Computed values

HSE03 gives the (11-20) surface of CsLiTeCl6 (space group P312) (9.9 Å film) an E<sub>vac</sub> − E<sub>VBM</sub> of 6.95 eV.

OFR2 predicts that TaN (space group P6<sub>3</sub>/mmc) has a density of states within about 0.4 eV of the Fermi energy of 0.173 states/eV per atom.

PBEsol+U predicts that ScInCrF<sub>6</sub> (space group C2) (remark: doubtful) has a reciprocal of the direction-averaged inverse hole effective mass of 8.717 m_0.

LDA predicts that Ti<sub>2</sub>TaNbC<sub>4</sub> (space group R-3m) has a density of states within about 0.4 eV of the Fermi energy of 0.308 states/eV per atom.

PBEsol gives a (11-20)-oriented film of In<sub>2</sub>Ga<sub>2</sub>P<sub>3</sub>As (≈10-Å-thick layer with the outermost As substituted by N, indices in the ordered crystal's lattice basis) a mean nearest-neighbour (NN) spacing of 2.331 Å, a distance between the outermost atomic planes of 8.760 Å and a distance from a substituent to the closest unsubstituted atom of the slab of 1.853 Å.

HISS predicts that a (001) slab of SrHN (space group Cmcm) (thickness t = 13.6 Å) (remark: doubtful: it includes the strain energy of another functional's geometry) has a surface formation energy of 0.34 J/m2.

r2SCAN predicts that a Cd<sub>Cr</sub> center in Cu<sub>2</sub>Cr<sub>3</sub>TaS<sub>8</sub> (space group R-3m) (1 of 6 replaced) (remark: not the ground state) has a density of states within about 0.4 eV of the Fermi energy of 0.321 states/eV per atom, a spin polarisation of the electronic states near the Fermi level of 46.15 %, a total spin moment per cell of 14.25 μB and a highest spin magnetic moment among all atomic sites of 2.890 μB.

r2SCAN gives Y<sub>6</sub>RuSb<sub>2</sub> (space group P-62m) a density of states within about 0.4 eV of the Fermi energy of 0.930 states/eV per atom.

rev-vdW-DF2 gives a Sb<sub>Pt</sub> center (next to 6 S) in a sheet of Pt<sub>3</sub>SeS<sub>5</sub> (1 of 9 replaced) (remark: doubtful: it includes the strain energy of another functional's geometry) a substitution energy E<sub>sub</sub> of 0.81 eV.

TASK gives the (10-10) surface of NaSrBi (space group P-62m) (21.6 Å film) a theoretical direct band gap of 1.714 eV.

LDA predicts that a neutral V<sub>P</sub> center (site 3 of 4) in Ga<sub>5</sub>AlP<sub>6</sub> (space group Pmm2) (24-atom supercell) has a theoretical energy gap between occupied and unoccupied states of 0.000 eV.

r2SCAN gives a Ti<sub>La</sub> center in hexagonal La<sub>2</sub>O<sub>3</sub> (space group P-3m1) (1 of 18 replaced) (remark: doubtful: the run may have ended in a false, metastable or unconverged electronic or spin state) a highest spin magnetic moment among all atomic sites of 0.553 μB.

r2SCAN predicts that a (110) slab of SrSn<sub>4</sub> (space group Cmcm) (thickness t = 4.6 Å) has a surface formation energy of 0.51 J/m2.

r2SCAN gives an Ir<sub>Ge</sub> center in β-Ge<sub>3</sub>N<sub>4</sub> (1 of 18 replaced) an a-axis length of 7.990 Å, a c-axis lattice parameter of 3.085 Å, a ⟨d<sub>NN</sub>⟩ (dopant site, 4-fold coordination) of 1.975 Å and an atomic volume change ΔΩ/Ω<sub>0</sub> of 0.216 %.

PBEsol predicts that a Ba<sub>Sr</sub> center in SrTa<sub>3</sub>O<sub>6</sub> (space group R3m) (1 of 5 replaced) has a density of states within about 0.4 eV of the Fermi energy of 0.395 states/eV per atom.

r²SCAN+SOC gives Mg<sub>9</sub>InSn<sub>2</sub> (space group P4/mmm) a density of states within about 0.4 eV of the Fermi energy of 0.362 states/eV per atom.

r2SCAN predicts that Ag<sub>9</sub>Cu (space group C2/m) has a minimum atomic pair distance r<sub>min</sub> of 2.754 Å.

WC gives a neutral V<sub>S</sub> center (site 2 of 3) in Cd<sub>6</sub>S<sub>5</sub>Se (space group C2) (36-atom supercell) a theoretical largest eigenvalue gap in the neighborhood of the Fermi level of 1.452 eV and a theoretical energy gap between occupied and unoccupied states of 1.452 eV.

BEEF-vdW predicts that Y substituting for Sc (site 1 of 2) in CaSc4Se5 (space group C2/m) (1 in 12) (remark: doubtful: it includes the strain energy of another functional's geometry) has a substitution energy E<sub>sub</sub> of -0.34 eV.

PBEsol predicts that HfIrGe (space group P6<sub>3</sub>mc) has a bulk modulus B of 177 GPa.

HSEsol predicts that MgRhF<sub>6</sub> (space group R-3) has a theoretical energy gap between occupied and unoccupied states of 2.055 eV and a highest spin magnetic moment among all atomic sites of 0.783 μB.

PBEsol gives a (100) slab of LaMnFeSi<sub>2</sub> (space group I-4m2) (thickness t = 4.0 Å) a spin polarisation of the electronic states near the Fermi level of -21.86 % and a highest spin magnetic moment among all atomic sites of 2.888 μB.

r2SCAN gives Nb<sub>2</sub>RuCo<sub>3</sub> (space group P6<sub>3</sub>/mmc) a density of states within about 0.4 eV of the Fermi energy of 1.148 states/eV per atom, a spin polarisation of the electronic states near the Fermi level of -14.78 % and a highest spin magnetic moment among all atomic sites of 1.594 μB.

optPBE-vdW gives a neutral V<sub>S</sub> center (next to 6 Sc) in Sc<sub>2</sub>ZrS<sub>3</sub> (space group P6<sub>3</sub>/mmc) (36-atom supercell) a density of states within about 0.4 eV of the Fermi energy of 0.502 states/eV per atom.